DFT results

When substitutional Pb on the Ta site (Pb_Ta) (site 2 of 2) in 6R-TaSe2 (site fraction 1/8) is calculated with r2SCAN+rVV10, the lattice constant a is 3.552 Å, the lattice constant c is 37.98 Å, the mean distance from the doped site to its 6 nearest neighbours is 2.834 Å and the change in volume per atom is 4.737 %.

We ran r2SCAN-L on Sc4As2SeS (P2/m) and found that its density of states within about 0.4 eV of the Fermi level is 0.420 states/eV per atom.